| compound | space group | case | method | remark | result |
|---|---|---|---|---|---|
| the transition state for diffusion of O into the Si-terminated tetragonal WSi2(112) surface | - | the most weakly bound atom of an adsorbed layer of 9.7 O atoms/nm² (8 per cell), with the others left on the surface, between its most stable site on the surface and that up to 2.15 Å deep | rev-vdW-DF2 | the layer reconstructs the surface, and other reconstructions may be lower | O vib. freq. (fixed host, lower of 2 modes ⊥ to path) 403 cm⁻¹; higher frequency of the two O modes orthogonal to the reaction coordinate in a rigid host 493 cm⁻¹ |
| F-loss channel forming SiF₂(OCH₂CF₃)⁻ in DEA to gaseous SiF₃(OCH₂CF₃) | - | - | B2GP-PLYP-D3(BJ)//ωB97X-D3(BJ) | not checked against measurements | thermochemical onset at 0 K 4.50 eV |
| thallium-doped SiGe (F-43m) with a dopant concentration of 7.3×10²⁰ atoms/cm³ (3.12% of the silicon replaced) | - | ordered alloy phase, periodic dopants in the neutral charge state, undoped r2SCAN lattice vectors, spin-orbit effects omitted | r2SCAN | not checked against measurements | impurity scattering potential for holes (rms matrix element times cell volume) at q = 0.57 Å⁻¹ and 0.34 eV from the valence band edge 140 eV Å³ |
| wurtzite AlN with Mg on 4.17% of the cation sites and Si on 4.17% of the cation sites | - | stress-free, one quasi-random Al44Mg2Si2N48 cell | LDA | the same calculation in HSE06 missed its lab check | calculated E_gap (counting any defect levels) 4.16 eV |
| amorphous InGaZnO₄ quenched at 270 K/ps | - | O atom (bonded to 3 Ga; 3.39 Å from the defect) at interstitial H (charge -1; as H on metal; nearest metals Zn at 1.7 Å, In at 1.9 Å, Ga at 2.9 Å, In at 3.1 Å and Ga at 3.5 Å) | r2SCAN | not checked against measurements; a learned potential made the glass; usually not the lowest form at this charge; includes a lasting rearrangement of the glass; without the cell's charged background, about 0.2 eV higher per unit of positive charge; with the core hole its sign may differ | initial-state O 1s core-level shift (CLS) from the mean O binding energy in the defect-free film 0.65 eV; O 1s binding energy shift without final-state effects, relative to the same atom in the absence of the defect 0.05 eV |
| hydrogenated amorphous silicon carbonitride (SiCN:H) with 39% H (modelled as Si36N22C28H54) | - | reaction Si-CH3 + HCl → Si-Cl + CH4 of one molecule with one Si-CH3 bond, at one 1.87 Å bond picked as typical, with the attacked Si bonded to 4 C, and the leaving C to 3 H and 1 Si at angles of 111°, 111° and 112° to the bond | PBE0-D3(BJ) on r²SCAN+rVV10 geometries | the glass is a bond-switching model | calculated E_g (Γ point, unreacted cell without the molecule) 5.46 eV; calculated zone-center band gap of the supercell with the intact molecule next to the reaction site 5.51 eV; calculated supercell band gap at Γ in the product state 5.55 eV |
| a shorted capacitor of polar (Pca21) ZrO2 (111) between Ni(111) electrodes | - | 6 cation planes thick, fcc Ni strained to fit the film, abrupt single-domain model, polarization counted from cubic fluorite | PBEsol with a finer k-mesh on r²SCAN+rVV10 geometries | the same calculation in HSE06 missed its lab check | electron barrier Φ_e at the interface with negative bound polarization charge 1.30 eV; conduction-band offset from the electrode Fermi level (P toward the interface) 1.34 eV; hole Schottky barrier height with polarization pointing away from the interface 2.52 eV; φ_Bp at the interface where P points from the film into the electrode 2.47 eV |
| gaseous Co(SiCl3)(CO) | - | name: carbonyl(trichlorosilyl)cobalt | B2GP-PLYP-D3(BJ)//ωB97X-D3(BJ) | not checked against measurements; spin-contaminated | IE_ad (rearranged cation structure) 7.69 eV; adiabatic electron affinity E_ea 2.01 eV; vertical detachment energy of the anion 2.26 eV |
| gaseous Co(CO)(NO)(OH2) | - | name: aqua(carbonyl)(nitrosyl)cobalt | binary-encounter-Bethe (BEB) theory on Hartree-Fock orbitals with an ωB97M-V threshold | not checked against measurements; its ionization threshold is unsure; Hartree-Fock's electronic state may differ from DFT's; spin-contaminated | total EI cross section (50 eV) 9.20 Å²; total EI cross section (70 eV) 10.5 Å²; total EI cross section (100 eV) 11.0 Å²; total EI cross section (200 eV) 9.88 Å²; total EI cross section (500 eV) 6.52 Å²; total EI cross section (1000 eV) 4.17 Å² |
| amorphous In-Ga-Zn oxide (In:Ga:Zn = 3:1:2) | - | In atom (neighbours O at 2.06, 2.09, 2.17 and 2.20 Å; H at 1.94 and 1.97 Å; nearest metal Zn at 3.02 Å; 1.92 Å from the defect) at an O vacancy holding two H (charge 0; as two H on metals; the missing O was bonded to 4 In; nearest metals In at 1.9 Å, In at 2.2 Å, In at 2.4 Å, In at 2.4 Å and Ga at 3.4 Å) | LAK ΔSCF on r²SCAN geometries | not checked against measurements; a learned potential made the glass | ΔBE(In 3d) relative to the In mean in the defect-free film -0.10 eV |
| HfCl₄ adsorbed on the hydroxylated anatase TiO₂ (001) surface (4.7 terminal OH nm⁻²) | - | molecular adsorbate, areal density 0.78 nm⁻² | r²SCAN+rVV10 | the real surface's reconstruction is left out | shortest Cl_ads–Ti_surf bond distance 2.54 Å; shortest Hf_ads–O_surf bond distance 2.08 Å; largest Δd(Hf-Cl) on adsorption 0.218 Å |
| hexafluorobutadiene adsorbed on a free monolayer of h-BN | - | molecular adsorbate, areal density 0.74 nm⁻² | RPBE-D3//r²SCAN+rVV10 | not checked against measurements | adsorption energy (negative if bound) -0.28 eV |
| hydrolytic cleavage by liquid water of the Si–O bond in Si(NH₂)₂(OH)-OSiH₃ (a molecular model of SiO_xN_y) | - | extra explicit H2O: 3, medium: pure water, mechanism: associative | ωB97M-V/SMD//B3LYP-D4 | this method missed its lab check; the change with temperature is unreliable; probably overstates the barrier, as another protonated group would leave first | largest free energy barrier at 80 °C measured from the reactants or any preceding on- or off-pathway minimum 72.7 kJ mol⁻¹; lg(k/s⁻¹) per bond from Eyring theory in pure H2O at 80 °C 2.1; largest free energy barrier at 160 °C measured from the reactants or any preceding on- or off-pathway minimum 87.2 kJ mol⁻¹; lg(k/s⁻¹) per bond from Eyring theory in pure H2O at 160 °C 2.4 |
| the reactant complex of the gas-phase reaction Al(CH3)3 + Si(NH2)(OSiH3)3 → Al(CH3)2(NH2) + Si(CH3)(OSiH3)3 | - | singlet; second reactant: a molecular model of an amino group on oxide; surface modeled: silicon oxynitride | ωB97X-D3(BJ) | - | Al-C internuclear distance for the bond broken in going from reactants to products 1.98 Å; Mayer bond order (MBO) of the Al–C bond cleaved during the reaction 0.99; Si-N internuclear distance for the bond broken in going from reactants to products 1.76 Å; Mayer bond order (MBO) of the Si–N bond cleaved during the reaction 1.08; Al-N internuclear distance for the bond formed in going from reactants to products 2.08 Å; aluminum-nitrogen bond order from Mayer analysis for the bond that the reaction forms 0.48 |
| bare Mo(110) | - | surface Mo atom (bonded to 10 Mo, and to N of the adsorbate; 0.1 Å above the adsorbate-free surface's top heavy atom) beside intact adsorbed BuNH2, coverage 0.89 per nm² | PBEsol ΔSCF on r²SCAN+rVV10 geometries | its lab check passed, but had no case like this | Mo 3d5/2 binding energy (referenced to the Fermi level, calibrated to one measured line) 227.82 eV; Mo 3d5/2 BE shift from the substrate signal -0.08 eV |
| NiRhP | No. 189 | after r2SCAN structural relaxation | HSE06 + Boltzmann transport with a constant mean free path | the same calculation in r2SCAN missed its lab check; the mean Hall coefficient's sign depends on the scattering that is assumed | ordinary R_H at 295 K (H ∥ a, low-field limit, negative if electron-like) 6.41 ×10⁻¹⁰ m³/C; low-field ordinary Hall coeff. (295 K, B ∥ c, n-type negative) 0.066 ×10⁻¹⁰ m³/C; directional mean of the ordinary Hall coefficient for ω_cτ ≪ 1 at 295 K (R_H < 0 for electrons) 4.30 ×10⁻¹⁰ m³/C |
| the Σ31 (651)[-111] symmetric tilt grain boundary in CsCl-type IrAl | - | - | r2SCAN | not checked against measurements | grain-boundary energy γ_GB 1.293 J m-2; V_xs/A 0.37 Å |
| β-Ga2O3 | C2/m | Cd on Ga's site, charge -1, on the Ga site with 6 O at 1.94 to 2.07 Å, atom: Ga with 6 O at 1.90 to 2.08 Å, 3.1 Å from the defect | r²SCAN ΔSCF | such values missed their lab check, which had only other elements | Ga 2p core-level shift relative to the same site in the perfect crystal -0.51 eV; Ga 2p binding energy minus its site-averaged value in the defect-free lattice -0.56 eV; initial-state contribution to the Ga 2p core-level shift relative to the same site in the perfect crystal -0.51 eV; core-hole screening component of the gallium 2p XPS chemical shift vs. the same crystallographic site in the defect-free crystal 0.00 eV |
| gaseous InCl(OH2) | - | name: aquachloroindium | ωB97M-V without VV10//ωB97X-D3(BJ) | - | permanent dipole moment (PDM) 3.34 D |
| Cl-transfer step from adsorbed SiClCH₃ to the Ir(111) surface, SiClCH₃* → SiCH₃* + Cl* | - | - | harmonic transition-state theory on optB88-vdW//rev-vdW-DF2 | the same calculation in rev-vdW-DF2 missed its lab check on barriers | log10 of the rate constant of the forward reaction in s⁻¹ at 200 °C 11.3; log10 of the rate constant of the forward reaction in s⁻¹ at 300 °C 11.6; log10 of the rate constant of the forward reaction in s⁻¹ at 400 °C 11.8; log10(k_rev/s⁻¹) at 300 °C, per site at unit coverages 10.2 |
| BaRh₃Pb₆ | No. 63 | geometry optimized at the r²SCAN level, axis convention c < a < b | PBEsol + Boltzmann transport with a constant mean free path | the same calculation in r2SCAN missed its lab check; the mean Hall coefficient's sign depends on the scattering that is assumed; so anisotropic that a polycrystal's value can lie far from the mean | ordinary R_H at 295 K (H ∥ a, low-field limit, negative if electron-like) -1.64 ×10⁻¹⁰ m³/C; ordinary low-field Hall coefficient R_H for B ∥ b at 295 K (negative for electrons) 2.05 ×10⁻¹⁰ m³/C; low-field ordinary Hall coeff. (295 K, B ∥ c, n-type negative) -3.37 ×10⁻¹⁰ m³/C; directional mean of the ordinary Hall coefficient for ω_cτ ≪ 1 at 295 K (R_H < 0 for electrons) -0.988 ×10⁻¹⁰ m³/C |
| amorphous SiBCN containing 8 atomic percent hydrogen (modeled as Si₂₈B₂₄N₅₄C₈H₁₀) | - | reaction Si-C + HBr → Si-Br + H-C of one molecule with one Si-C bond, at one 1.77 Å bond picked for a low product, with the attacked Si bonded to 2 N and 1 C, and the leaving C to 1 B and 2 Si at angles of 110° and 117° to the bond | r²SCAN+rVV10 | the glass is a bond-switching model; this glass's gap and easiest reactions may be those of defects | calculated E_g (Γ point, unreacted cell without the molecule) 2.67 eV |
| amorphous HfF₄ | - | reaction Hf* + 4 F* + H(Me2amd)(g) → Hf vacancy + HfF3(Me2amd)(g) + HF(g) (Me2amd = N,N'-dimethylacetamidinate) at a top Hf atom (originally bonded to 6 F), in-plane supercell area: 1.39 nm2 | RPBE//r²SCAN+rVV10 | r2SCAN+rVV10 missed its lab check on which materials etch; one site of one small amorphous model | overall energy of reaction per atom etched 1.17 eV |
| reaction MoOClI(g) → MoOCl(g) + I(g) | - | - | B2GP-PLYP-D3(BJ)//ωB97X-D3(BJ) | not checked against measurements | bond dissociation energy D_0 3.23 eV |
| tricarbonyl(2,3-dimethylbutadiene)ruthenium adsorbed on α-cristobalite SiO2(101) with 2.4 OSiMe3 and 2.4 OH per nm² | - | molecular adsorbate, areal density 0.61 nm⁻² | r²SCAN+rVV10 | not checked against measurements; distant slab atoms move, so it may depend on the cell's size; one of several forms of this termination | adsorption energy (negative if bound) -0.62 eV |
| bare (0001) face of ruthenium | - | reaction HfCp(NMe2)3 → C11H22HfN3* + H* (by C-H scission; HfCp(NMe2)3 = (cyclopentadienyl)tris(dimethylamido)hafnium) at a full inhibitor layer of butylphosphonic acid (bound by BuPO3H2 → PC4H10O3* + ½ H2; 5.7 per nm²), less one molecule per cell,, 1.57 nm² supercell, gas pressure 10 Pa | transition-state theory on optB88-vdW//r²SCAN+rVV10 | not checked against measurements; from a constrained structure, not a true saddle; the reference layer relaxed to a lower form; with estimated vibrations | log10 of the forward rate constant from the adsorbed state (s⁻¹) at 250 °C -41.4 |
| a Ge dangling bond (backed by three Ge) with added H near the interface of HfO2 on Ge(001) | - | 0.4 Å into the Ge from interface 1, the upper (001) face of Ge against HfO2 | r2SCAN | one site in one model; a lower structure may be missing; not checked against measurements | binding energy E_b (> 0 if bound) with respect to the H interstitial 5.3 Å deep in Ge, for E_F at the Ge VBM 1.72 eV; binding energy relative to interstitial H at a depth of 5.3 Å in the Ge (positive if bound) with the Fermi level at Ge midgap 1.72 eV; binding energy relative to interstitial H at a depth of 5.3 Å in the Ge (positive if bound) with the Fermi level at the Ge conduction band minimum 1.57 eV |
| Si(100)-(2×1):Cl with one Cl per dimer Si atom | - | one impact of a neutral 35 eV Ar atom, incident along the normal, aimed at a point 0.1 Å from the highest atom, which is Cl, on a line that passes 0.10 Å from Cl 1.9 Å above the top and 0.67 Å from Si at the top, slab at 0 K, depths below the host's highest atom, negative above it | r²SCAN molecular dynamics | one trajectory, not a mean | instantaneous projectile kinetic energy (t = 1 fs) 35.01 eV; instantaneous projectile kinetic energy (t = 6 fs) 34.94 eV; instantaneous projectile kinetic energy (t = 11 fs) 33.93 eV; instantaneous projectile kinetic energy (t = 16.2 fs) 27.07 eV; instantaneous projectile kinetic energy (t = 21.4 fs) 9.45 eV; instantaneous projectile kinetic energy (t = 26 fs) 0.90 eV |
| titanium nitride | No. 225 | (110)-oriented surface, 16.5 Å thick slab, stepped cleavage, 4.23 × 5.98 Å surface cell, N atom 1.42 Å below the topmost atom | r2SCAN | r2SCAN probably overstates the clean faces' magnetism | net Bader charge -1.72 e; nearest N–Ti separation 1.913 Å |
| single Na atom on suspended pristine single-layer h-BN, 2% biaxial tension applied | - | - | rev-vdW-DF2 on r²SCAN+rVV10 geometries | not checked against measurements | permeation barrier across the sheet, referenced to the landing site 9.23 eV |
| polar orthorhombic (Pca21) Hf₀.₅Zr₀.₅O₂ with Ga on 6.25% of the cation sites and compensating vacancies on 1.56% of the O sites | - | uniform switching with polar-spacer interchange, (111) film, ε_biax = +1%, one quasirandom Hf₁₅Zr₁₅Ga₂O₆₃ cell | PBEsol | the same calculation in r2SCAN+rVV10 missed its lab check; real films switch at far lower fields | intrinsic E_c from the steepest slope of the path (forward) 9.0 MV/cm; E_c (intrinsic, max. path slope, backward) 6.5 MV/cm |
| Ti_1 on W(110) | - | - | PBEsol | the same calculation in r2SCAN+rVV10 missed its lab check on metal adatoms | atomic adsorption energy with respect to the isolated atom (negative means binding) -5.925 eV |